First-principles data

## wurtzite-derived BeSiN₂, Se_Be, 1 out of 8
HSE results
lattice constant a: 5.053 Å
lattice constant b: 5.863 Å
lattice constant c: 4.744 Å
mean distance from the doped site to its 4 nearest neighbours: 2.161 Å
change in volume per atom: 6.088 %